Computed values

LuRh2 Laves phase was studied in r2SCAN, where its crystal density equals 12.41 g cm⁻³, its energy above the lowest-energy combination of other phases equals -63 meV per atom, its atomization energy per atom equals 5.86 eV per atom and its DOS(EF) equals 0.51 per eV per atom.